Computed values

## LiTaWN4 (Pmn21)
r²SCAN results
energy of formation: -0.8 eV per atom

## Sr2N2S (I41/amd)
r²SCAN results
net moment: 0.0 μB per atom

## NiMn2Te4 (P21/c)
r2SCAN+rVV10 results
volume: 28 Å³ per atom

## MgCr2ZrTe5 (Pmn21)
r2SCAN+rVV10 results
density: 6.06 g/cm³
energy above competing phases: 39 meV/atom
cohesive energy: 3.81 eV/atom
states at Fermi level: 0.38 per eV per atom

## MnCoGa2 (P4/mmm)
r²SCAN results
shear modulus: 77 GPa
Young's modulus: 193 GPa

## Ba4Ag2PbBi2Po2Te4 (R-3m)
r2SCAN+rVV10 results
net moment: 0.0 μB per atom

## Sn12Ge5 (Fd-3m)
r²SCAN results
density: 4.85 g/cm³
cohesive energy: 3.37 eV/atom

## LiInGe2 (P63/mmc)
r²SCAN results
net moment: 0.0 μB per atom